DFT results

| Crystal | Symmetry | Case | Functional | Remark | Result |
|---|---|---|---|---|---|
| cubic dysprosia | - | C atom occupying an O lattice site, using elemental reference phases for the atomic chemical potentials | hybrid DFT (HSE06) | an unsure finite-size correction; the guest's 4f shell is frozen; not checked against measurements | formation energy E_f of the defect with charge +6 for a Fermi level at the top of the valence band -4.68 eV |
| gamma-indium monoselenide | #160 | Au interstitial, dopant-favourable growth limit, μ_Au − μ_Au(elemental) = 0 eV | r2SCAN+rVV10 with HSE06 band edges | a lower state may be missing; the defect may not keep this charge in a larger cell; not checked against measurements | formation energy E_f of the defect with charge +2 for a Fermi level at the top of the valence band 1.44 eV |
| ordered Ga0.875Al0.125As | #216 | Cu interstitial, chemically ordered alloy, growth conditions giving the lowest formation energy, Δμ(Cu) = 0 eV with respect to elemental Cu | r2SCAN with HSE06 band edges | a lower state may be missing; not checked against measurements | formation energy E_f of the defect with charge +1 for a Fermi level at the top of the valence band 0.89 eV; ΔHf (EF = E_VBM + Eg/2) 1.63 eV |
| rhombohedral BTO | #160 | Ru atom occupying a Ti lattice site, using elemental reference phases for the atomic chemical potentials | hybrid DFT (HSE06) | a hybrid suits this metal reservoir poorly; not checked against measurements | formation energy E_f of the defect with charge 0 for a Fermi level at the top of the valence band 6.83 eV; formation energy E_f of the defect with charge -1 for a Fermi level at the top of the valence band 9.29 eV; formation energy E_f of the defect with charge -2 for a Fermi level at the top of the valence band 12.13 eV |
| Bi3SbTe6 | #166 | I atom occupying a Te lattice site, ordered alloy structure, 3a position with 6 bonds to Bi averaging 3.26 Å in the host, growth conditions minimizing the defect formation energy, μ − μ(element) = -1.06 eV for I and -0.22 eV for Te | r2SCAN+rVV10 with HSE06 band edges + a hydrogenic model with r2SCAN's band mass | not checked against measurements | formation energy E_f of the defect with charge 0 for a Fermi level at the top of the valence band 1.10 eV |
| ZnTe | F-43m | interstitial Au, in the growth that favours it most, with chemical potentials relative to the elements of 0 eV for Au | r2SCAN+rVV10 with HSE06 band edges | a lower state may be missing; not checked against measurements | formation energy E_f of the defect with charge +1 for a Fermi level at the top of the valence band 0.75 eV; formation energy E_f of the defect with charge -1 for a Fermi level at the top of the valence band 4.16 eV |
| rhombohedral perovskite LAO | - | Rh atom occupying a La lattice site, at the chemical-potential limit giving the lowest formation energy, Δμ(Rh) = -0.69 eV, Δμ(La) = -8.14 eV (elemental references) | r2SCAN with HSE06 band edges | an unsure finite-size correction; not checked against measurements | formation energy E_f of the defect with charge -4 for a Fermi level at the top of the valence band 19.35 eV |
| ordered ZnSe0.25S0.75 | #215 | Fe interstitial, chemically ordered alloy, growth conditions giving the lowest formation energy, Δμ(Fe) = 0 eV with respect to elemental Fe | r2SCAN with HSE06 band edges | a lower state may be missing; not checked against measurements | formation energy E_f of the defect with charge +2 for a Fermi level at the top of the valence band -0.30 eV; formation energy E_f of the defect with charge +1 for a Fermi level at the top of the valence band 0.84 eV; formation energy E_f of the defect with charge 0 for a Fermi level at the top of the valence band 3.32 eV; formation energy E_f of the defect with charge -1 for a Fermi level at the top of the valence band 6.42 eV; formation energy E_f of the defect with charge -2 for a Fermi level at the top of the valence band 10.14 eV; ΔHf (EF = E_VBM + Eg/2) 2.35 eV |
| ordered Ga0.25Al0.75P | #215 | C interstitial, ordered compound, μi set to the pure elements | hybrid DFT (HSE06) | a lower state may be missing; not checked against measurements | formation energy E_f of the defect with charge -2 for a Fermi level at the top of the valence band 8.29 eV |
| ordered Mg0.5Zn0.5O | #26 | Er atom occupying a Zn lattice site, ordered alloy, Δμ_Er = 0 eV and Δμ_Zn = 0 eV relative to the elemental phases | r2SCAN with HSE06 band edges + a hydrogenic model with r2SCAN's band mass | the guest's 4f shell is frozen; not checked against measurements | formation energy E_f of the defect with charge 0 for a Fermi level at the top of the valence band -2.79 eV |
| luzonite Ga0.75Al0.25As | - | Li atom occupying an Al lattice site, ordered compound, μi set to the pure elements | hybrid DFT (HSE06) | not converged with the cell's size; not checked against measurements | formation energy E_f of the defect with charge -1 for a Fermi level at the top of the valence band 2.66 eV |
| t-hafnia | - | Gd atom occupying a Hf lattice site, using elemental reference phases for the atomic chemical potentials | hybrid DFT (HSE06) | a hybrid suits this metal reservoir poorly; the guest's 4f shell is frozen; not checked against measurements | formation energy E_f of the defect with charge +1 for a Fermi level at the top of the valence band 1.02 eV |
| zircon-type hafnium silicate | - | Ag atom occupying a Hf lattice site, at the chemical-potential limit giving the lowest formation energy, Δμ(Ag) = 0 eV, Δμ(Hf) = -9.45 eV (elemental references) | r2SCAN with HSE06 band edges | not checked against measurements | formation energy E_f of the defect with charge 0 for a Fermi level at the top of the valence band 5.90 eV; formation energy E_f of the defect with charge -1 for a Fermi level at the top of the valence band 7.09 eV; formation energy E_f of the defect with charge -2 for a Fermi level at the top of the valence band 9.15 eV; formation energy E_f of the defect with charge -3 for a Fermi level at the top of the valence band 13.18 eV; ΔHf (EF = E_VBM + Eg/2) 1.90 eV |
| ZrO2 | P42/nmc | Gd on Zr's site, with the pure elements as reservoirs | hybrid DFT (HSE06) | a hybrid suits this metal reservoir poorly; the guest's 4f shell is frozen; not checked against measurements | formation energy E_f of the defect with charge +1 for a Fermi level at the top of the valence band 0.85 eV |
| BiSbTe3 | #10 | Ge atom occupying a Bi lattice site, atomically ordered alloy, growth limit most favourable to defect formation, germanium and bismuth chemical potentials of -0.26 and -0.67 eV, respectively, measured from the elements | r2SCAN+rVV10 with HSE06 band edges | an unsure finite-size correction; not checked against measurements | formation energy E_f of the defect with charge -1 for a Fermi level at the top of the valence band 0.38 eV; ΔHf (EF = E_VBM + Eg/2) 0.08 eV |
| 2H-molybdenum diselenide | - | Mn atom occupying a Mo lattice site, at the chemical-potential limit giving the lowest formation energy, Δμ(Mn) = -1.79 eV, Δμ(Mo) = -1.88 eV (elemental references) | r2SCAN+rVV10 with HSE06 band edges | not checked against measurements | formation energy E_f of the defect with charge 0 for a Fermi level at the top of the valence band 1.59 eV; formation energy E_f of the defect with charge -1 for a Fermi level at the top of the valence band 2.44 eV; formation energy E_f of the defect with charge -2 for a Fermi level at the top of the valence band 3.74 eV |
| MgZn7Se8 | F-43m | Ga on Mg's site, an ordered alloy, in the growth that favours it most, with chemical potentials relative to the elements of 0 eV for Ga and -1.56 eV for Mg | r2SCAN with HSE06 band edges | not checked against measurements | formation energy E_f of the defect with charge +1 for a Fermi level at the top of the valence band -1.44 eV; formation energy E_f of the defect with charge -1 for a Fermi level at the top of the valence band 3.83 eV; ΔHf (EF = E_VBM + Eg/2) -0.19 eV |
| 3R-molybdenum disulphide | - | Pb atom occupying a Mo lattice site, at the chemical-potential limit giving the lowest formation energy, Δμ(Pb) = -1.34 eV, Δμ(Mo) = -2.97 eV (elemental references) | r2SCAN+rVV10 with HSE06 band edges | not checked against measurements | formation energy E_f of the defect with charge 0 for a Fermi level at the top of the valence band 5.22 eV; formation energy E_f of the defect with charge -1 for a Fermi level at the top of the valence band 5.63 eV; formation energy E_f of the defect with charge -2 for a Fermi level at the top of the valence band 6.52 eV; formation energy E_f of the defect with charge -3 for a Fermi level at the top of the valence band 8.28 eV; ΔHf (EF = E_VBM + Eg/2) 4.92 eV |
| tetragonal PTO | - | Br atom occupying an O lattice site, Wyckoff 1b site with 1 Ti neighbours, mean distance 1.76 Å, under the most favourable growth conditions, Δμ_Br = -1.69 eV and Δμ_O = -2.69 eV relative to the elemental phases | r2SCAN with HSE06 band edges + a polaron self-interaction correction | not checked against measurements | formation energy E_f of the defect with charge 0 for a Fermi level at the top of the valence band 3.24 eV |
| paraguanajuatite (bismuth(III) selenide) | - | Cr atom occupying a Bi lattice site, at the chemical-potential limit giving the lowest formation energy, Δμ(Cr) = -1.02 eV, Δμ(Bi) = 0 eV (elemental references) | r2SCAN+rVV10 with HSE06 band edges | the defect may not keep this charge in a larger cell; not checked against measurements | formation energy E_f of the defect with charge -1 for a Fermi level at the top of the valence band 1.70 eV |
| trigonal lithium niobate | - | Pd atom occupying a Nb lattice site, at the chemical-potential limit giving the lowest formation energy, Δμ(Pd) = -0.08 eV, Δμ(Nb) = -7.72 eV (elemental references) | r2SCAN with HSE06 band edges | not checked against measurements | formation energy E_f of the defect with charge -5 for a Fermi level at the top of the valence band 20.14 eV; ΔHf (EF = E_VBM + Eg/2) 2.01 eV |
| alpha-arsenic tritelluride | - | Co atom occupying an As lattice site, 4i Wyckoff site, 6 Te neighbours, mean distance 2.88 Å, most favourable growth conditions, Δμ_Co = -1.19 eV and Δμ_As = -0.02 eV relative to the elemental phases | r2SCAN+rVV10 with HSE06 band edges | not checked against measurements | formation energy E_f of the defect with charge 0 for a Fermi level at the top of the valence band 1.03 eV; formation energy E_f of the defect with charge -1 for a Fermi level at the top of the valence band 1.81 eV; ΔHf (EF = E_VBM + Eg/2) 1.03 eV |
| ordered Ga0.75Al0.25P | #215 | Sn atom occupying a Ga lattice site, atomically ordered alloy, growth limit most favourable to defect formation, tin and gallium chemical potentials of 0 and -0.94 eV, respectively, measured from the elements | r2SCAN with HSE06 band edges | not checked against measurements | formation energy E_f of the defect with charge +1 for a Fermi level at the top of the valence band -0.81 eV; ΔHf (EF = E_VBM + Eg/2) 0.34 eV |
| antimonselite (antimony triselenide) | - | N atom occupying a Se lattice site, 4c site, 3 Sb neighbors, mean distance 2.87 Å, chemical potentials giving the lowest formation energy: Δμ(N) = -1.03 eV, Δμ(Se) = -0.48 eV (elemental references) | r2SCAN+rVV10 with HSE06 band edges | the defect may not keep this charge in a larger cell; not checked against measurements | formation energy E_f of the defect with charge +5 for a Fermi level at the top of the valence band 2.36 eV |